Simulation summary

compound; method; remark; E_max(proposed path) − E(gas-phase reactant) [eV]
decomposition of surface-bound SiH2F2 to surface-bound SiHF2 and hydrogen adatom on Rh(111); rev-vdW-DF2; "this method missed its lab check; it probably has a faster way to split; no saddle was found on the path; a reactant or product has no intact minimum"; -0.17